First-principles data

formula  symmetry  system  theory  remark  E_surf [J m-2]
Ca₂AuSi₃ (012) surface  Fmmm  -  r2SCAN meta-GGA  -  0.99
Co₄Be₃Ge (210) surface  P4/mmm  without spin polarization  r²SCAN+rVV10  -  3.24
ZrFeP (210) surface  Pnma  without spin polarization  DFT (PBEsol)  -  2.30
Zr₉C₄O₂ (100) surface  C2/m  -  r2SCAN meta-GGA  -  1.96
Pb18ZrTiO22  I4  (001) surface  r²SCAN+rVV10  may be polar  0.38
Cu16InB15Se32  I-4  (100) surface  r2SCAN meta-GGA  -  1.23
Sn₂Te₅ (111) surface  C2/m  -  r2SCAN meta-GGA  -  0.18
Ca7Zr8Sb(BO3)16  P-1  (01-1) surface  r2SCAN meta-GGA  -  0.72
Ti₂Ni₂₁B₆ (110) surface  Fm-3m  without spin polarization  r2SCAN meta-GGA  -  2.68
C15 Laves phase CeIr₂ (211) surface  -  -  DFT (PBEsol)  -  2.10
Mn3Sn2  Pnma  (011) surface  r2SCAN meta-GGA  -  0.95
Hg₈Zn₇BeS₁₆ (2-15) surface  P1  -  r2SCAN meta-GGA  -  0.28
ZrTaOs  Imma  (013) surface  r2SCAN meta-GGA  -  2.76
strontium dialuminate (SrAl₄O₇)  C2/c  (111) surface  r2SCAN meta-GGA  -  1.28
HfNb3Al2C2  P3m1  (10-10) surface  r2SCAN meta-GGA  -  2.11
Sc₅Rh₂In₄ (210) surface  Pbam  -  r2SCAN meta-GGA  -  1.37
Y4TeS2  R-3m  (0001) surface  r2SCAN meta-GGA  -  1.01
Zr₂Ta₃Ge₄ (101) surface  Pnma  -  r2SCAN meta-GGA  -  1.79
Sc5S3  Pnma  (102) surface  r2SCAN meta-GGA  -  0.95
Cs₂V₅O₁₃ (114) surface  I4mm  -  r²SCAN+U  perhaps lowered by a distortion  0.36
NaNbO3  Pmc21  (100) surface  r2SCAN meta-GGA  -  0.85
D022 vanadium trialuminide (112) surface  I4/mmm  -  r2SCAN meta-GGA  -  1.71
magnesium zirconate (MgZrO₃)  R3c  (01-15) surface  r2SCAN meta-GGA  -  1.78
Y3Cu3Sb4  I-43d  (111) surface  r²SCAN+rVV10  may be polar  1.36